Calculated properties

At the r2SCAN+rVV10 level, a monoclinic Na2Se3Sn(100) slab [No. 9] (remark: may be polar) shows a surface energy γ of 0.4 J/m^2.
At the r2SCAN level, orthorhombic GeOZr3 [No. 63] shows a surface energy of the most stable facet and termination of 1.42 J/m^2 and a work function of the most stable termination of the lowest-energy surface of 3.67 eV.
According to r2SCAN+U with 5 eV on Ti, tetragonal HfO24Sr8Ti7 [No. 107] (element: O, u: Ti 5) has a surface oxygen vacancy formation energy of 4.25 eV.
According to r2SCAN+U, monoclinic Lu2MnO6Ti [No. 14] has a calculated electronic band gap of 2.1 eV.
At the r2SCAN+rVV10 level, a tetragonal Cd2GaLiS4(102) slab [No. 121] shows a surface energy γ of 0.6 J/m^2.
According to r2SCAN+rVV10, Sr3Sn4Sb [I4/mcm] has a mass per unit volume of 5.66 g cm⁻³, an energy relative to competing phases of 1 meV/atom, a cohesion energy of 3.58 eV/atom and an electronic DOS g(EF) of 0.53 per eV per atom.
At the r2SCAN level, orthorhombic MgO4SnZn [No. 74] shows a net spin moment of 0.0 μB/atom.
At the r2SCAN level, triclinic Ag7F48GaK24 [No. 2] shows a volume of 16 Å³ per atom.